Computed values

Compound, Symmetry, System, Method, Remark, Result
PtAl2, Fm-3m, "interstitial S, S takes a site of Pt and pushes that atom out, under 1 bar each of H2S and H2, if no compound forms", DFT (r2SCAN), "not checked against measurements; the lowest interstitial has a host atom off its site, which may take a high barrier to reach; in the undisturbed crystal it would dissolve less, bind to vacancies much more strongly and perhaps move faster; beyond the dilute limit, so only a formal value", "log₁₀ c_eq (dissolved S atoms per host atom, T = 100 °C) -1.7; log₁₀ c_eq (dissolved S atoms per host atom, T = 400 °C) -1.7; log₁₀ c_eq (dissolved S atoms per host atom, T = 800 °C) -1.5"
α-quartz SiO2, P3221, "B on Si's site next to N on O's site, in its lowest form at each charge", DD-r2SCAN, not checked against measurements, "V_rel (q = +1, E_F = VBM) -25.6 Å3; V_rel (q = +1, E_F = CBM) -4.9 Å3"
Ru, "Fm-3m, no. 225", "relaxed [111] tensile loading at a fixed hydrostatic pressure of −2 GPa, stress and strain measured from equilibrium at that pressure", DFT (r2SCAN), past the first instability in r2SCAN, relative change in volume ΔV/V_0 under 5% tensile strain 3.3 %; relative change in volume ΔV/V_0 under 7.5% tensile strain 5.1 %; relative change in volume ΔV/V_0 under 10% tensile strain 7.0 %; relative change in volume ΔV/V_0 under 12.5% tensile strain 8.7 %; relative change in volume ΔV/V_0 under 15% tensile strain 10.4 %; relative change in volume ΔV/V_0 under 17.5% tensile strain 12.1 %
As1 In1, "F-43m, no. 216", under [211] uniaxial tensile stress, DFT (r2SCAN), -, deformation energy ΔE at 1% strain in tension 0.7 meV atom⁻¹; deformation energy ΔE at 2.5% strain in tension 4.2 meV atom⁻¹; deformation energy ΔE at 5% strain in tension 16.8 meV atom⁻¹; deformation energy ΔE at 7.5% strain in tension 36.9 meV atom⁻¹; deformation energy ΔE at 10% strain in tension 64.0 meV atom⁻¹; deformation energy ΔE at 12.5% strain in tension 97.1 meV atom⁻¹